First-principles data

Within LDA, α-Ge3N4 is found to have a volume of 12.0 Å³/atom.